First-principles data

crystal & symmetry & case & functional & remark & result \\
\hline
W(110) (clean surface) & - & bis(tert-butylimido)bis(dimethylamido)molybdenum adsorbed on a full inhibitor layer of trimethoxy(propyl)silane (bound by Si(nPr)(OMe)3 → SiC5H13O2* + CH2O* + ½ H2; 2.0 per nm²), less one molecule per cell,, A = 1.48 nm² per cell & r2SCAN+rVV10 & the reference layer relaxed to a lower form & shortest distance from the molecule's N to the surface's W 2.03 Å; height of the precursor's Mo above the undisturbed layer's top heavy atom -2.6 Å; net Bader charge of the adsorbed molecule -0.82 e \\
protolytic equilibrium [Cu(CH$_2$N$_5$)(H$_2$O)] ⇌ [Cu(CH$_2$N$_5$)(OH)]⁻ + H⁺ in aqueous medium & - & ligand, in any protonation state: 5-aminotetrazolate & ωB97M-V/SMD//B3LYP-D4 with 12 explicit outer waters & this method missed its lab check; the method's mean absolute error on like measurements is 1.6 log units & pKa at 25 °C 7.8; standard Gibbs energy of reaction at 25 °C 44.8 kJ/mol \\
layered hexagonal (held flat) AlN with Sc on 41.7% of the cation sites, with the dopants confined to every second basal plane & - & stress-free, Al28Sc20N48 cell & r2SCAN+rVV10 & - & volume per cation site 22.59 Å³; c/a ratio 1.238 \\
aqueous cleavage of the Si-N bond of Si(NH2)3-NH2 (a cluster model of silicon nitride) by HO2⁻ (keeping its O-O bond) & - & plus 3 explicit H2O, etchant conc. 1 M, proceeding associatively & DLPNO-CCSD(T)/CBS//B3LYP-D4 plus ωB97M-V/SMD solvation & this method missed its lab check; ωB97M-V's Si-N barriers are far below those from measured etch rates & Gibbs energy barrier at 25 °C (largest rise from the reactants or any minimum reached first) 52.2 kJ/mol; log10 of the Eyring rate per bond in s⁻¹ (25 °C, 1 mol/L of etchant) 3.6 \\
an isolated pair of neutral Tc and Cs atoms & - & lowest electronic state found, spin-unrestricted & scalar-relativistic r2SCAN & - & expectation value of S² (1.4 Å apart) 2.01; expectation value of S² (1.5 Å apart) 2.01; expectation value of S² (1.6 Å apart) 2.01; expectation value of S² (1.8 Å apart) 1.00; expectation value of S² (2 Å apart) 1.00; expectation value of S² (2.2 Å apart) 2.26 \\
substitutional carbon (C_O) with additional fluorine near the a-Al$_2$O$_3$/a-InGaZnO$_4$ heterointerface & - & d$_{int}$ = 1.2 Å (in a-InGaZnO$_4$, from interface #1) & TASK & one site in one model; shallow levels aren't counted; a nearby site is lower; a lower state of another sort isn't counted; includes a wider rearrangement of the stack & stable charge across the gap of amorphous InGaZnO4 3 e \\
low-density amorphous structure of InGaZnO$_4$ at 4.75 grams per cubic centimetre & - & O atom (bonded to 2 In and 1 Ga; 2.75 Å from the defect) at interstitial H (charge -1; as H on metal; nearest metals Ga at 1.7 Å, Zn at 1.7 Å, Zn at 3.4 Å, In at 3.6 Å and Zn at 3.6 Å) & LAK on r2SCAN geometries & such values missed their lab check; a learned potential made the glass; usually not the lowest form at this charge & quadrupole coupling C_Q of ¹⁷O 3.38 MHz \\
hydroxylated m-ZrO$_2$($\bar{1}$11) surface (4.5 bridging OH/nm²) & - & tetrakis(dimethylamido)hafnium adsorbed on a full inhibitor layer of butylphosphonic acid (bound by BuPO3H2 + OH* → PC4H10O3* + H2O; 4.5 per nm²), less one molecule per cell,, A = 1.33 nm² per cell & rev-vdW-DF2//r2SCAN+rVV10 & not checked against measurements; the reference layer relaxed to a lower form & molecular adsorption energy (negative if bound) -0.79 eV \\
HCOOH* + Cl* → HCOO* + HCl* on Rh(211) & - & - & harmonic transition-state theory on r2SCAN+rVV10//rev-vdW-DF2 & the same calculation in rev-vdW-DF2 missed its lab check on barriers; freeing the products takes more than this barrier; the slab's lower magnetic state isn't used; a reactant or product has no intact minimum & log10 of the forward rate constant in s⁻¹ (200 °C, per site at unit coverages) 3.8; log10 of the forward rate constant in s⁻¹ (300 °C, per site at unit coverages) 5.4; log10 of the forward rate constant in s⁻¹ (400 °C, per site at unit coverages) 6.5 \\
3R-MoS2 & R3m & B on Mo's site & DFT-HSE06 & not checked against measurements & zero phonon line (electron capture at charge 0) 1.11 eV; relaxation energy (electron capture at charge 0) 0.09 eV; mean phonon energy (electron capture at charge 0) 29 meV; lower bound on the Huang Rhys factor (electron capture at charge 0) 3.0; classical barrier to nonradiative capture (electron capture at charge 0) 2.95 eV; emission peak if radiative (electron capture at charge 0) 1.02 eV \\
F-43m 3C-SiC with Sb impurities filling 3.7% of the Si sites (N_Sb = 1.8×10²¹ cm⁻³) & - & neutral dopants in a periodic supercell, undoped r2SCAN lattice parameters, without SOC & TASK on r2SCAN geometries & the same calculation in HSE06 missed its lab check & calculated change in the band gap on doping (between the host-like band edges) -0.068 eV \\
SiO2 on Si3N4 & - & Si dangling bond (backed by two N and one O) (charge -1; 0.2 Å into the amorphous Si3N4 from the interface; nearest its centre are Si at 0.0 Å, O at 1.7 Å and N at 1.7 Å) in a stack & PBEsol on HSE06 geometries & atoms' shifts narrowly missed their lab check; one small model of the interface & initial-state Si 2p binding-energy shift caused by the defect (one atom 0.0 Å from the defect's centre) -1.30 eV; initial-state O 1s binding-energy shift caused by the defect (one atom 1.7 Å from the defect's centre) -1.04 eV; initial-state N 1s binding-energy shift caused by the defect (one atom 1.7 Å from the defect's centre) -0.77 eV; initial-state O 1s binding-energy shift caused by the defect (one atom 2.7 Å from the defect's centre) -0.10 eV; initial-state Si 2p binding-energy shift caused by the defect (one atom 2.8 Å from the defect's centre, the lower in value of 2 sorts there) -1.29 eV; initial-state Si 2p binding-energy shift caused by the defect (one atom 2.8 Å from the defect's centre, the higher in value of 2 sorts there) -0.62 eV \\